DFT results

HSE06 hybrid DFT run on Mg2TaO3 [P-3m1] (remark: doubtful: it includes the strain energy of another functional's geometry) finished: formation energy = -2.37 eV/atom
TM run on RuNi3Si2 [P-6m2] (remark: doubtful: it includes the strain energy of another functional's geometry) finished: formation energy = -0.48 eV/atom
PET-OMat-S (machine-learned potential) run on Co3Ni2AgSb6 [R-3] finished: formation energy = -0.11 eV/atom
HSE06 hybrid DFT run on Pt10PbGe [Pmmm] finished: formation energy = -0.18 eV/atom
SOGGA run on Ge4SnO5 [I4] finished: formation energy = -0.95 eV/atom
PET-OMat-S (machine-learned potential) run on Ca4NiCo3 [Pmm2] finished: formation energy = 0.10 eV/atom
r2SCAN meta-GGA run on chalcopyrite copper aluminium diselenide finished: formation energy = -0.76 eV/atom
r2SCAN+rVV10 run on FePt5Zn4 [P4/mmm] finished: formation energy = -0.56 eV/atom
MACE-MPA-0 (machine-learned potential) run on NiAgIr3 [Cm] finished: formation energy = 0.23 eV/atom
MS0 run on Y4Li2InGa [R-3m] finished: formation energy = -0.38 eV/atom
r2SCAN meta-GGA run on MnRh2In4 [P4/mmm] finished: formation energy = -0.37 eV/atom
r2SCAN+rVV10 run on Ta6W5Co [Immm] finished: formation energy = -0.07 eV/atom
r2SCAN meta-GGA run on In2GeSTe2 [P3m1] finished: formation energy = -0.27 eV/atom
revTPSS run on Ti4PdCu [Cmmm] (remark: doubtful: it includes the strain energy of another functional's geometry) finished: formation energy = -0.26 eV/atom
r2SCAN meta-GGA run on Ni7Ag [Fm-3m] finished: formation energy = 0.18 eV/atom
r2SCAN+SOC run on Ta4B3P [R-3m] (remark: doubtful: it includes the strain energy of another functional's geometry) finished: formation energy = -0.70 eV/atom